Simulation summary

formula, symmetry, case, functional, remark, result
CHC(C)NH(ads) → CHC(C)N(ads) + H(ads) on CoSi₂(110) with mixed Co/Si termination, -, -, harmonic transition-state theory on optB88-vdW//rev-vdW-DF2, the same calculation in rev-vdW-DF2 missed its lab check on barriers, "log10 of the forward rate constant in s⁻¹ (200 °C) 3.9; log10 of the forward rate constant in s⁻¹ (300 °C) 5.5; log10 of the forward rate constant in s⁻¹ (400 °C) 6.7; log10 of the backward rate constant in s⁻¹ (300 °C, per site at unit coverages) 5.4"
[Ge(C₇H₅O₃)(OH)₃(H₂O)]⁰(aq), -, "trigonal bipyramidal, singlet, ligand bound by 1 carboxyl O, protonated at phenolic O; ligand, in any protonation state: salicylate", ωB97M-V/SMD//B3LYP-D4 with 12 explicit outer waters, -, total intrinsic atomic orbital charge on the outer waters 0.11 e
substitution of C₂H₃N₃ for H₂O in aqueous [Mn(C₂H₃N₃)(H₂O)₅]²⁺ to form [Mn(C₂H₃N₃)₂(H₂O)₄]²⁺, -, "ligand, in any protonation state: 1,2,4-triazole", ωB97M-V/SMD//B3LYP-D4 with no outer waters, this method missed its lab check; the method's mean absolute error on like measurements is 9.3 log units, log10 of the binding constant at 25 °C -0.2; standard Gibbs energy of reaction at 25 °C 1.1 kJ/mol
2H-MoSe2 (P63/mmc) with Te on 2.08% of the Se sites (6.7×10²⁰ cm⁻³), -, "bulk layered crystal, periodic array of neutral dopants, at the undoped r2SCAN+rVV10 lattice, no spin-orbit coupling", LAK on r²SCAN+rVV10 geometries, not checked against measurements, "band velocity relative to the undoped band's (corrected for the array's band folding, conduction band, at the level that one electron per dopant would reach) 1.02; spectral weight kept by the unfolded band (conduction band, at the level that one electron per dopant would reach) 99 %; share of the band on Te (conduction band, at the level that one electron per dopant would reach) 1.0 %; share of the band on the replaced atom before doping (conduction band, at the level that one electron per dopant would reach) 0.5 %"
RuO(OH)₂F₂ + H₂O → RuO(OH)₃F + HF (gas-phase protonolysis), -, -, r²SCAN-D4//ωB97X-D3(BJ), the same calculation in ωB97M-V missed its lab check on transition metals' reaction enthalpies, reaction enthalpy at 298 K -17.8 kJ/mol
shorted MFM stack of TiC(110)/o-Hf₀.₅Zr₀.₅O₂(001) (Pca21)/TiC(110), -, "8 cation planes thick, ordered alloy, rock-salt TiC strained to fit the film, single domain, polarization counted from cubic fluorite, at the interface that the polarization points toward", r²SCAN+rVV10, not checked against measurements; an electrode reconstructed; an interface reacted; the film reconstructed here, areal density of contacts from the film's O to the electrode's Ti 17.7 per nm²; shortest length of contacts from the film's O to the electrode's Ti 2.03 Å; mean length of contacts from the film's O to the electrode's Ti 2.15 Å; areal density of contacts from the film's Hf to the electrode's C 6.3 per nm²; shortest length of contacts from the film's Hf to the electrode's C 2.17 Å; mean length of contacts from the film's Hf to the electrode's C 2.24 Å
gaseous SiCl3(dmp), -, name: trichloro(3-dimethylaminopropyl)silane, binary-encounter-Bethe (BEB) theory on G0W0 levels//ωB97X-D3(BJ), not checked against measurements, "electron-impact ionization rate coefficient (Maxwellian electrons, kT = 2 eV) 6e-16 m³/s; electron-impact ionization rate coefficient (Maxwellian electrons, kT = 3 eV) 5.4e-15 m³/s; electron-impact ionization rate coefficient (Maxwellian electrons, kT = 5 eV) 3.8e-14 m³/s; electron-impact ionization rate coefficient (Maxwellian electrons, kT = 10 eV) 2.1e-13 m³/s"
the reaction HCl* → Cl* + H* on Si/Ti-terminated Ti5Si3(0001), -, -, harmonic transition-state theory on optB88-vdW//rev-vdW-DF2, the same calculation in rev-vdW-DF2 missed its lab check on barriers; the program warned about an electronic state; the saddle is mainly another motion than the bond's breaking, "log10 of the forward rate constant in s⁻¹ (200 °C) 12.7; log10 of the forward rate constant in s⁻¹ (300 °C) 12.7; log10 of the forward rate constant in s⁻¹ (400 °C) 12.7; log10 of the backward rate constant in s⁻¹ (300 °C, per site at unit coverages) -17.9; log10 of the reaction probability per collision from the gas (300 °C) 0.0"
monoclinic HfO₂, -, "(Liᵢ–S_O) defect complex, q = +1, 3-fold coordinated O site, host O–Hf bond lengths 2.04–2.14 Å", r2SCAN, -, Bader charge of Hf (one atom 2.0 Å from the defect's centre) 2.50 e; Bader charge of O (one atom 2.2 Å from the defect's centre) -1.33 e; Bader charge of O (one atom 2.3 Å from the defect's centre) -1.35 e; Bader charge of O (one atom 2.4 Å from the defect's centre) -1.36 e; Bader charge of Hf (one atom 2.4 Å from the defect's centre) 2.58 e; Bader charge of O (one atom 2.7 Å from the defect's centre) -1.38 e
Sn-doped Σ5 (001) twist grain boundary of fcc Rh, -, "substitutional at Rh site, 2.77 solute atoms/nm²", r2SCAN, -, "shortest Sn-Rh distance 2.77 Å; Bader charge of the Sn solute 0.82 e; expansion normal to the boundary, relative to the clean one 0.09 Å"
a regular Ge-Ge bond with added 2 F near the interface of nitrided GeO2 on Ge(001), -, 1.1 Å into the Ge from interface 2, r2SCAN, one site in one model; not checked against measurements, "passivation reaction energy (negative if exothermic) exchanging atoms with F2 molecules (Fermi level at mid-gap of Ge) -5.73 eV; passivation reaction energy (negative if exothermic) from 2 HF, releasing H2 (Fermi level at mid-gap of Ge) -0.09 eV"
MnCl₂ (101̄4), -, "reaction Mn* + 2 Cl* + CH3OH(g) → Mn vacancy + MnCl(OCH3)(g) + HCl(g) at a top Mn atom (originally bonded to 5 Cl), 1.58 nm² surface cell", HSE06-D3(BJ)//r²SCAN+rVV10, r2SCAN+rVV10 missed its lab check on which materials etch, overall reaction energy per atom removed 3.92 eV
"Ca-Sn co-doped h-BN-like GaN (12.5% Ca, 12.5% Sn of cation sites), constrained to be planar", -, "fully relaxed Ga₃₆Ca₆Sn₆N₄₈ supercell, one special quasi-random structure", PBEsol, not checked against measurements, lattice constant a 3.448 Å; lattice constant c 4.704 Å
bare anatase TiO2(101), -, "band of the Mo-O stretch of O bonded to Mo and Ti (one mode per cell) at the reacting site after the step MoO2Cl2 → MoO2Cl* + Cl*, 1.2 nm² cell", rev-vdW-DF2, not checked against measurements; the product may have lower forms, "infrared intensity (per cell, field normal to the surface) 40 km/mol"
RhSi, "Pnma, no. 62", I at a vacancy trap on the Si sublattice, r²SCAN+rVV10 on rescaled r²SCAN geometries, "not checked against measurements; the lowest interstitial has a host atom off its site, which may take a high barrier to reach; the small cell strains the interstitial, raising its energy", log10 of the vacancies per host atom needed to trap half of the I (100 °C) -73.8; log10 of the vacancies per host atom needed to trap half of the I (400 °C) -40.8; log10 of the vacancies per host atom needed to trap half of the I (800 °C) -25.5
diamond cubic Si, "Fd3̄m, no. 227", "(Naᵢ–Pt_Si) defect complex, charge 0, spin 1/2, about C1 symmetry, nucleus: Si with 4 Si at 2.35 to 2.36 Å, 5.93 Å from the atom with the most spin", HSE06, the ground state is unsure; the isotropic part lacks core polarization, isotropic ²⁹Si hyperfine coupling a -21.6 MHz; axial ²⁹Si hyperfine coupling b (A∥ = a + 2b) -3.76 MHz
clean Ir(111) surface, -, "gain peak (mostly the antisymmetric N-C stretch of CH3 bonded to N) in the infrared difference spectrum (after less before, reacting groups only, field normal to the surface, 20 cm-1 line width) of the step Ti(NMe2)4 → Ti(NMe2)3* + NMe2*, cell area 1.0 nm²", r²SCAN+rVV10, not checked against measurements; the product may have lower forms, "infrared intensity gained (per cell, as that of one line of the same height) 1.9 km/mol"
coherent epitaxial Si₀.₅Ge₀.₅ film on Si(001), -, Ge atom (bonded to 2 Si at 2.40 to 2.55 Å and 1 Ge at 2.46 Å; 2.0 Å from the defect's centre; 6.3 Å into the Si0.5Ge0.5 from the interface) at a Ge vacancy (charge 0; 4.9 Å into the Si0.5Ge0.5 from the interface) in a stack, PBEsol ΔSCF on HSE06 geometries, atoms' shifts narrowly missed their lab check; one small model of the interface, core-level Ge 2p binding-energy shift (relative to the same atom without the defect) -0.18 eV; initial-state part of the Ge 2p shift (relative to the same atom without the defect) 0.04 eV; final-state (screening) part of the Ge 2p shift (relative to the same atom without the defect) -0.22 eV
gas-phase RuHCl₃ + BH₃ ligand-exchange product complex before dissociation into RuH₂Cl₂ and BH₂Cl, -, singlet state, ωB97M-V//ωB97X-D3(BJ), not checked against measurements; a ground state's spin is unsure, enthalpy at 298 K relative to the separated reactants -144.1 kJ/mol
reaction Si₃H₈* → SiH₃SiHSiH₃* + H* on Ni/Si-terminated NiSi(111) precovered with 1.9 (Cp) per nm², -, surface cell area 1.54 nm², rev-vdW-DF2, this method missed its lab check on clean surfaces' barriers; the saddle has no imaginary mode on a rigid slab; getting through the layer probably has a higher barrier, activation barrier from the adsorbed reactant 0.06 eV; reverse activation barrier from the separately adsorbed products 1.45 eV; energy of the transition state relative to the gas-phase reactant -0.54 eV
amorphous ZrO2 on amorphous Al2O3, -, "O vacancy (charge +2; 0.5 Å into the amorphous Al2O3 from the interface; nearest its centre are O at 1.5 Å, Al at 2.0 Å and O at 2.0 Å) in a stack", PBEsol on HSE06 geometries, atoms' shifts narrowly missed their lab check; one small model of the interface; includes a wider rearrangement of the stack, "initial-state O 1s binding-energy shift caused by the defect (one atom 2.9 Å from the defect's centre, the lower in value of 2 sorts there) 0.48 eV; initial-state O 1s binding-energy shift caused by the defect (one atom 2.9 Å from the defect's centre, the higher in value of 2 sorts there) 0.64 eV; initial-state O 1s binding-energy shift caused by the defect (one atom 3.1 Å from the defect's centre) 0.20 eV; initial-state O 1s binding-energy shift caused by the defect (one atom 3.2 Å from the defect's centre) 0.24 eV; initial-state O 1s binding-energy shift caused by the defect (one atom 3.3 Å from the defect's centre, the 3rd highest in value of 3 sorts there) -0.16 eV; initial-state O 1s binding-energy shift caused by the defect (one atom 3.3 Å from the defect's centre, the 2nd highest in value of 3 sorts there) -0.08 eV"
gaseous NbCl4(OSiMe3), -, name: tetrachloro(trimethylsiloxo)niobium, ωB97X-D3(BJ), -, Hirshfeld charge on the Nb atom 0.82 e; least positive Hirshfeld charge on one Cl atom -0.22 e; most positive Hirshfeld charge on one Cl atom -0.18 e; Hirshfeld charge on the trimethylsiloxo ligand -0.02 e
zirconium impurity at the CSL Σ3 (112)[11̄0] symmetric tilt boundary in face-centred cubic aluminum, -, solute concentration at the boundary of 1 atom/0.78 nm², r2SCAN, not checked against measurements; may depend on the cell's size, free-surface segregation energy from a substitutional site in bulk Al (negative if bound) (solute left where the cleavage finds it) 0.29 eV
gas-phase dissociative ionization e⁻ + SeMe(OtBu) → Se(OtBu)⁺ + CH3 + 2 e⁻, -, -, PBE0-D3(BJ)//ωB97X-D3(BJ), not checked against measurements, thermochemical threshold energy at 0 K 10.63 eV
O-vacancy defect near the interface of an amorphous HfO₂ film on amorphous SiO₂, -, "depth in a-HfO₂ = 5.5 Å, relative to interface 1", HISS, one site in one model; a lower structure may be missing; the same calculation in HSE06 missed its lab check, transition level above valence band of amorphous HfO2 (+2/+1) 4.26 eV
surface reaction HfNBr₂(ads) + H(ads) → HfNBr(ads) + HBr(ads) on Hf/N-terminated HfN(100), -, -, harmonic transition-state theory on RPBE//rev-vdW-DF2, "freeing the products takes more than this barrier; a much lower path may exist; the path's real top is probably higher; only an estimate, as no saddle converged; a reactant or product has no intact minimum", "log10 of the forward rate constant in s⁻¹ (200 °C, per site at unit coverages) -19.8; log10 of the forward rate constant in s⁻¹ (300 °C, per site at unit coverages) -13.9; log10 of the forward rate constant in s⁻¹ (400 °C, per site at unit coverages) -9.7"
amorphous Ga-Zn-O with Ga:Zn = 1:1, -, "O atom (bonded to 1 Ga and 2 Zn; 2.92 Å from the defect) at an O vacancy holding one H (charge +1; as H on metal; the missing O was bonded to 2 Ga and 1 Zn; nearest metals Zn at 1.9 Å, Ga at 2.0 Å, Ga at 3.1 Å, Zn at 3.3 Å and Zn at 3.5 Å)", LAK on r²SCAN geometries, such values missed their lab check; a learned potential made the glass, quadrupole coupling C_Q of ¹⁷O 3.68 MHz
interstitial Cl in amorphous In-Zn oxide (In:Zn = 1:2), -, mean over sites, DD-PBE0, a learned potential made the glass; not checked against measurements; a lower hop is often missed; one hop doesn't show how mobile it is; the sites that gave a value needn't be typical, "lowest single-hop barrier (charge -1, Cl moves to another place) 1.04 eV"
wurtzite GaN with P replacing N at the 180° domain wall on (213̄0), -, "IDB*, kink density 1 per 2.5 cells, wall displacement via kink migration, charge 0, wall coverage one defect per 87 Å²", r²SCAN+rVV10, -, shortest bond of P (at its best place at the wall) 2.20 Å; Bader charge of P (at its best place at the wall) -1.12 e; shortest bond of P (in its preferred domain) 2.20 Å; Bader charge of P (in its preferred domain) -1.11 e
amorphous oxide with a metal composition of In:Ga:Zn = 2:3:1, -, "O atom (of a hydroxyl; neighbours Zn at 2.23 Å (which has 5 O), Ga at 2.32 Å (5 O), In at 2.39 Å (6 O), In at 2.45 Å (6 O); H at 0.971 Å; 0.97 Å from the defect) at an O vacancy holding two H (charge +2; as one H on metal and a hydroxyl; the missing O was bonded to 1 In and 2 Ga; nearest metals Ga at 1.9 Å, In at 2.1 Å, Ga at 2.5 Å, In at 3.1 Å and Ga at 3.5 Å)", r2SCAN, "not checked against measurements; a learned potential made the glass; without the cell's charged background, about 0.2 eV higher per unit of positive charge; with the core hole its sign may differ", initial-state O 1s binding-energy shift (relative to its element's mean in the defect-free film) 0.85 eV; initial-state O 1s binding-energy shift (relative to the same atom without the defect) 1.60 eV
"Si₃H₈(ads) → SiH₃SiHSiH₃(ads) + H(ads) on Si-terminated NiSi₂(111), CH₂CHCH₂-precovered at 5.2 nm⁻²", -, surface cell area 1.15 nm², harmonic transition-state theory on rev-vdW-DF2, "this method missed its lab check on clean surfaces' barriers; the surface itself rearranges; the layer has a lower arrangement that the search missed; the layer rearranges into a lower form than its reference; the search may have missed a lower arrangement of the layer; the barrier may be too low, as DFT didn't follow the whole path", "log10 of the forward rate constant in s⁻¹ (200 °C) -3.4; log10 of the forward rate constant in s⁻¹ (300 °C) -0.8; log10 of the forward rate constant in s⁻¹ (400 °C) 0.9; log10 of the backward rate constant in s⁻¹ (300 °C, per site at unit coverages) 5.0"
hexagonal GaN, -, "(Nᵢ–B_Ga) defect complex, charge +1, Cs symmetry, local vibrational mode: the 8th highest of 8, in a phonon gap", r2SCAN, -, "share of the mode's kinetic energy (on the defect's N) 0.31; share of the mode's kinetic energy (on an N 1.27 Å from the defect's N) 0.26; share of the mode's kinetic energy (on a nearby Ga, the higher in share of 2 such) 0.07; share of the mode's kinetic energy (on a nearby Ga, the lower in share of 2 such) 0.07; share of the mode's kinetic energy (on the defect's B) 0.05; share of the mode's kinetic energy (on an N 1.60 Å from the defect's B) 0.04"